Simulation summary

crystal, symmetry, system, method, remark, highest optical phonon frequency at Γ [cm-1]
AgAlSO5, C2/c, -, MACE-MPA-0 (machine-learned potential), without LO-TO splitting, 1049
BaWAs3, C2/m, at 1.5 GPa, DFT-PBEsol, without LO-TO splitting, 291
CaZrN2, R-3m, at 8 GPa, SevenNet-0 (machine-learned potential), without LO-TO splitting, 592
Pb3Sn2SeTe4, I4mm, -, DFT-PBEsol, without LO-TO splitting, 120
Na2LaO6I, R-3, "+2% biaxial strain in the (11-20) plane, other dimensions held", DFT-r2SCAN, without LO-TO splitting, 730
InAlPSb, R3m, -, MACE-MPA-0 (machine-learned potential), without LO-TO splitting, 404
FrFeF6, R-3, -, HISS, without LO-TO splitting, 704
Ca4TeSI2, P2/m, -, PET-OMat-S (machine-learned potential), without LO-TO splitting, 250